## Mg4ZnCdO6 (space group Pm), +1% biaxial strain in the (001) plane
DFT (PBEsol) results
volume per atom: 10.2 A^3/atom

## Mg2Zn2S2SeTe (space group #1)
DFT (PBE) results
electron effective mass m*: 0.18 m_0